First-principles data

formula	symmetry	theory	remark	bulk/shear modulus ratio	vl [km/s]	shear sound velocity [km/s]	mean sound speed [km/s]	Debye temperature θD [K]	lower limit of lattice thermal conductivity [W/mK]
cesium hydroxide	Pnma	r2SCAN meta-GGA	-	1.97	2.85	1.57	1.75	197	0.48
Ca2 P3 Pt7 Ti1	I-4m2	r2SCAN meta-GGA	metallic, and in good metals electrons carry most of the heat	2.99	4.46	2.14	2.41	280	0.74
Cu1 Sc2 Zn1	P4/mmm	r2SCAN meta-GGA	metallic, and in good metals electrons carry most of the heat	1.85	5.46	3.06	3.41	389	0.95
B1 Nb2	I4/mcm	r2SCAN meta-GGA	metallic, and in good metals electrons carry most of the heat	1.47	7.44	4.45	4.92	612	1.6
6H-perovskite Ba3FeIr2O9	-	r2SCAN+U	metallic, and in good metals electrons carry most of the heat	2.34	5.16	2.69	3.01	376	1.0
As1 Ge1 S2 Sc4	P2/m	r2SCAN meta-GGA	metallic, and in good metals electrons carry most of the heat	1.45	6.45	3.87	4.28	475	1.1
As2 Eu4 O1	I4/mmm	r2SCAN+rVV10	-	1.64	3.83	2.23	2.47	251	0.54
Se2 Yb1	P4/nmm	r2SCAN meta-GGA	metallic, and in good metals electrons carry most of the heat	2.26	3.62	1.91	2.13	224	0.51
HoRu2Ge2	I4/mmm	r2SCAN meta-GGA	metallic, and in good metals electrons carry most of the heat	2.31	4.94	2.59	2.90	332	0.84
Ba2 Fe2 N1 P2	C2/m	r2SCAN meta-GGA	-	1.52	4.58	2.71	3.00	326	0.74
C3 Er2 Mo2	C2/m	r2SCAN meta-GGA	metallic, and in good metals electrons carry most of the heat	1.94	5.61	3.10	3.46	422	1.1
Ag3 Nb1 S4	Pmn21	r2SCAN meta-GGA	-	5.60	3.69	1.40	1.59	165	0.44